Crystal; Symmetry; System; Functional; Remark; Result
Zr₂N₂O; I4/mmm, No. 139; -; HSE06; doubtful; hole mass (harmonic mean over directions) 0.714 m_e
MoSSe; Pmma, No. 51; -; r2SCAN+D3(BJ); -; volume 19 Å³ per atom
(001)-oriented NiCr₂S₄ surface; C2/m, No. 12; film 10.3 angstroms in thickness; PBEsol; -; surface energy 1.3 J/m²
(112̄0)-oriented Na₄CdAs₂ surface; R3̄m, No. 166; film 7.7 angstroms in thickness; HISS; doubtful: it includes the strain energy of another functional's geometry; surface energy 0.4 J/m²